Compound  Symmetry  System  Functional  Enthalpy relative to the P63/mmc phase [meV per atom]
zinc-blende NbN  F-43m  under an applied pressure of 1.5 GPa  RPA@r2SCAN  384.5